Calculated properties

[r2SCAN+U shifted to the HSE06 gap] CuCo2F9 (space group C2): onset of direct absorption at 1 per μm = 3.29 eV, theoretical onset above band gap = 0.28 eV, onset of direct absorption at 10 per μm = 3.50 eV, direct absorption at 589 nm = 0.00 per μm, efficiency of an ideal solar cell 0.5 μm thick by direct absorption = 2.5 %
[r2SCAN+rVV10] SnVS3 (space group No. 62) (remark: metallic, and in good metals electrons carry most of the heat): bulk over shear modulus = 1.79, longitudinal sound speed = 4.02 km/s, transverse sound speed = 2.27 km/s, mean sound speed = 2.53 km/s, Debye temperature = 277 K, minimum lattice thermal conductivity = 0.64 W/(m K)
[r²SCAN] MgH4C4O6 (space group No. 15): distance to the next valence band = 0.02 eV
[r²SCAN] Y2CoCu (space group No. 38): colour CIELAB (L*) = 80, colour CIELAB (a*) = -2, colour CIELAB (b*) = 3, colour CIELAB (C*) = 4
[r2SCAN+rVV10] Ba3Au2Bi2 (space group No. 12): reflectance (450 nm) = 43 %, reflectance (550 nm) = 37 %, reflectance (633 nm) = 33 %, reflectance (650 nm) = 33 %
[r²SCAN] Sr2Pb (space group No. 62): gap slope with pressure = 74.3 meV/GPa, theoretical gap slope with log volume = -1.82 eV, theoretical least direct gap slope with log volume = -1.82 eV, hydrostatic bulk modulus = 24.5 GPa
[r2SCAN+rVV10] La5Se5S (space group No. 12): width of hyperbolic range = 0.00 eV, mean interband ε2 from 800 to 2500 nm = 6.5
[r²SCAN] LiLuOSe (space group No. 129): distance to the next valence band = 0.00 eV